crystal & space group & theory & maximum phonon frequency at Γ (simulation cell) [cm-1] \\
\hline
pyrite-type TiO2 & Pa-3 & DFT (r2SCAN) & 686.0 \\